When TiSiC<sub>2</sub> in P3m1 is calculated with rev-vdW-DF2 (remark: doubtful: it includes the strain energy of another functional's geometry), the formation energy is -0.15 eV per atom.